First-principles data

[PBEsol on r2SCAN geometries] TiSi2 (Cmcm), Pt on Si's site, the lowest of the inequivalent sites (remark: not checked against measurements): defect formation energy of dissolved Pt, chemical potentials fixed by bulk Pt and bulk Si = -0.76 eV
[r2SCAN] excess In atom in non-crystalline Ni55W45, inserted into the largest voids, then relaxed, average over sites (remark: not checked against measurements; a learned potential made the glass): dissolution energy relative to bulk In = 0.65 eV
[PBEsol on r2SCAN geometries] IrO2 (iridium oxide) (P4_2/mnm), Sc_Ir (remark: not checked against measurements): defect formation energy of dissolved Sc, chemical potentials fixed by bulk Sc and bulk Ir = -6.50 eV
[PBEsol on r2SCAN geometries] an extra Mg atom in amorphous Ru50Zr50, relaxed from the largest voids, mean over sites (remark: not checked against measurements; a learned potential made the glass): dissolution energy relative to bulk Mg = 0.41 eV
[PBEsol on r2SCAN geometries] HfB2 (P6/mmm), Ir on Hf's site (remark: not checked against measurements; may not be converged with the cell's size): defect formation energy of dissolved Ir, chemical potentials fixed by bulk Ir and bulk Hf = 5.63 eV
[PBEsol on r2SCAN geometries] an extra W atom in amorphous Ta2N, relaxed from the largest voids, mean over sites (remark: not checked against measurements; a learned potential made the glass; the glass settled further at some sites; an estimate, as the glass settled further at some sites): dissolution energy relative to bulk W = 0.45 eV
[r2SCAN] AuAl2 (purple plague) (Fm-3m), Pt_Au, rich limits from the elemental reference phases or the onset of spontaneous vacancy formation, neglecting secondary compound phases (remark: not checked against measurements): heat of solution of bulk platinum at the Au-rich limit = -1.58 eV, heat of solution of bulk platinum at the Al-rich limit = -3.03 eV
[PBEsol on r2SCAN geometries] an extra Au atom in hydrogenated amorphous silicon nitride (SiN:H) with 20% H, charge -1, Fermi level at mid-gap, mean over cells' lowest sites (remark: not checked against measurements; the glass is a bond-switching model): dissolution energy relative to bulk Au = 1.41 eV, solution energy relative to an isolated Au atom = -2.33 eV